Simulation summary

| Formula | Space group | System | Theory | Result |
|---|---|---|---|---|
| Cd4SeS3 | P-43m | - | DD-RSH-CAM with spin-orbit coupling | computed band gap 2.4 eV |
| tetragonal CaLaAlO4 | No. 107 | bands: r2scan, direction: fastest, kelvin: 300, field: 300, length: 50 | Monte Carlo on r2SCAN's valleys | maximum drift velocity of electrons 1.46 10⁷ cm/s; field at which electrons reach 90% of their maximum velocity 860 kV/cm; drift velocity of electrons at 300 kV/cm 0.84 10⁷ cm/s; mean energy of electrons at 300 kV/cm 0.059 eV; mean velocity of electrons over their first 50 nm at 300 kV/cm 0.825 10⁷ cm/s; electron mobility along the field by Monte Carlo 56 cm²/(V s) |